DFT results

crystal; system; theory; remark; result
bare amorphous InGaZnO4; "band of the Ga-O stretch of O bonded to Al and Ga (mixed with the Al-O stretch of O bonded to Al and Ga; one mode per cell) at the reacting site after the step AlMe2* → AlMe* + Me* (earlier: AlMe3 monomer dissociates at its bond to Me), 1.2 nm² cell"; GGA-PBEsol; "one small patch, and a learned potential made the glass; the product may have lower forms"; mean internuclear distance r of the bonds taking part in the stretch 1.789 Å
α-cristobalite SiO2(101) with 4.9 single silanols per nm²; band of the Hf-O stretch of OH bonded to Hf and Zr (one mode per cell) at the reacting site after the step Hf-O-H* + Zr(NMe2)4 → Hf-O-Zr(NMe2)3* + HNMe2 (earlier: HfCl4 binds at O-H and loses Cl as HCl, then H2O replaces the grafted group's Cl with OH, releasing HCl (three times)), 1.6 nm² cell; r²SCAN+rVV10; the product may have lower forms; "mean internuclear distance r of the bonds taking part in the stretch 2.026 Å; axial component of the bond's Cartesian interatomic force constant 13.8 eV/Å²"
β-Si3N4(0001) with 6.0 NH2/nm² and 6.0 NH/nm²; band of the symmetric N-H stretch of weakly hydrogen-bonded NH2 bonded to Si (one mode per cell) at the reacting site after the step N-H* + Hf(NEtMe)4 → N-Hf(NEtMe)3* + HNEtMe, 1.5 nm² cell; r²SCAN+rVV10; the product may have lower forms; "mean internuclear distance r of the bonds taking part in the stretch 1.011 Å; axial component of the bond's Cartesian interatomic force constant 41.7 eV/Å²; hydrogen-bonded H···N separation 2.34 Å"
bare Ru(0001); "band of the Si-C stretch of CH3 bonded to Si (mixed with the rock of CH3 bonded to Si; the higher in wavenumber of 2 such; one mode per cell) at the reacting site after the step SiMe3* → SiMe2* + Me* (earlier: SiMe3(NMe2) dissociates at its bond to NMe2), 1.0 nm² cell"; rev-vdW-DF2; the product may have lower forms; mean internuclear distance r of the bonds taking part in the stretch 1.908 Å
pristine Ir(111) slab; "band of the antisymmetric C-H stretch of CH3 bonded to N (the 3rd highest in wavenumber of 3 such; 2 modes per cell) at the reacting site after the step Ti(NMe2)4 → Ti(NMe2)3* + NMe2*, 1.0 nm² cell"; rev-vdW-DF2; the product may have lower forms; mean internuclear distance r of the bonds taking part in the stretch 1.112 Å
Mo(110) with a (2×1) half-layer of O in threefold hollows; "band of the antisymmetric Mo-O stretch of O bonded to three Mo and Si (the higher in wavenumber of 2 such; one mode per cell) at the reacting site after the step SiMe3(NMe2) → SiMe3* + NMe2*, 1.1 nm² cell"; GGA-PBEsol; the product may have lower forms; mean internuclear distance r of the bonds taking part in the stretch 2.131 Å
hydroxylated m-HfO2(-111) surface (OH coverage: 2.3 nm⁻² terminal, 2.3 nm⁻² bridging); band of the O-H stretch of weakly hydrogen-bonded OH bonded to Hf (one mode per cell) at the reacting site after the step O-H* + RuCp2 → O-Ru(C5H5)* + CpH, 1.3 nm² cell; rev-vdW-DF2; the product may have lower forms; mean internuclear distance r of the bonds taking part in the stretch 0.974 Å
p(2×2) asymmetric-dimer phase of bare Si(100); "band of the antisymmetric N-C stretch of CH3 bonded to N (mixed with the bend of CH bonded to two C and Hf; rock of CH3 bonded to N; the 3rd highest in wavenumber of 3 such; one mode per cell) at the reacting site after the step HfCp(NMe2)3 → Hf(C5H5)(NMe2)2* + NMe2*, 1.2 nm² cell"; GGA-PBEsol; the product may have lower forms; mean internuclear distance r of the bonds taking part in the stretch 1.473 Å